* VPt₁₄Ni in P4/mmm, #123, neutral Pt monovacancy (site 5 of 5), 32-atom simulation cell: DFT-PBEsol electronic density of states near the Fermi level (within about 0.4 eV) 1.265 states/eV per atom, spin polarisation in the vicinity of the Fermi level -5.29 %, net μ_spin per cell 2.052 Bohr magnetons, largest atomic spin magnetic moment 0.651 Bohr magnetons
* V12MnAl3 in Pmmm: DFT-PBEsol electronic density of states near the Fermi level (within about 0.4 eV) 1.140 states/eV per atom
* Fe₃Co₂Pt₃Ni₄ in Pm, #6, neutral Pt monovacancy (next to 3 Co, 4 Fe, 1 Ni and 4 Pt), 24-atom simulation cell: DFT-r2SCAN electronic density of states near the Fermi level (within about 0.4 eV) 0.611 states/eV per atom, spin polarisation in the vicinity of the Fermi level -50.56 %, net μ_spin per cell 33.92 Bohr magnetons, largest atomic spin magnetic moment 3.235 Bohr magnetons
* Mn3FeSi4 in R3, Au substituting for Fe, 1 in 4: HISS (remark: doubtful: the cell isn't fully relaxed) electronic density of states near the Fermi level (within about 0.4 eV) 0.279 states/eV per atom, spin polarisation in the vicinity of the Fermi level -17.51 %, net μ_spin per cell 41.47 Bohr magnetons, largest atomic spin magnetic moment 3.584 Bohr magnetons
* Mn5Si3-type Zr5Si3 in P63/mcm, Ir substituting for Zr (8-fold site), 1 in 20: DFT-HSE06 electronic density of states near the Fermi level (within about 0.4 eV) 0.398 states/eV per atom
* HfTaW2Si2 in Fmm2: HSE12 electronic density of states near the Fermi level (within about 0.4 eV) 0.471 states/eV per atom
* NbW2MoTe8 in P3m1, neutral Mo-on-W antisite (site 1 of 2), 36-atom cell: DFT (LDA) electronic density of states near the Fermi level (within about 0.4 eV) 0.291 states/eV per atom
* Mg₅Sc₃ in I4/mmm, #139: DFT-r2SCAN electronic density of states near the Fermi level (within about 0.4 eV) 0.791 states/eV per atom
* Zr₂CrIr₂CuAl₂ in P-4m2, #115, Pt on the Ir site (site 2 of 2), 1 out of 8: r²SCAN+rVV10 electronic density of states near the Fermi level (within about 0.4 eV) 0.351 states/eV per atom, spin polarisation in the vicinity of the Fermi level 51.38 %, net μ_spin per cell 12.99 Bohr magnetons, largest atomic spin magnetic moment 3.404 Bohr magnetons
* Pd₂P in Fm-3m, #225, Cu on the Pd site, 1 out of 16: DFT-HSE06 electronic density of states near the Fermi level (within about 0.4 eV) 0.478 states/eV per atom
* W₃Ru in Pm-3n, #223: DFT-HSE06 electronic density of states near the Fermi level (within about 0.4 eV) 0.760 states/eV per atom
* Co2HfCSi in Cmcm, neutral Hf-on-Co antisite, 30-atom cell: r²SCAN+rVV10 electronic density of states near the Fermi level (within about 0.4 eV) 0.591 states/eV per atom
* 1T-PtSe2 in P-3m1: HSEsol electronic density of states near the Fermi level (within about 0.4 eV) 0.162 states/eV per atom
* body-centered cubic vanadium: DFT (LDA) electronic density of states near the Fermi level (within about 0.4 eV) 1.635 states/eV per atom
* Y₃Ag₂Si₄ in C2/m, #12, Sb on the Si site (next to 2 Ag and 1 Si), 1 out of 12: HSE12 electronic density of states near the Fermi level (within about 0.4 eV) 0.261 states/eV per atom
* SnGe₁₁ in Pmm2, #25, neutral Li interstitial, 24-atom simulation cell: DFT-r2SCAN electronic density of states near the Fermi level (within about 0.4 eV) 0.205 states/eV per atom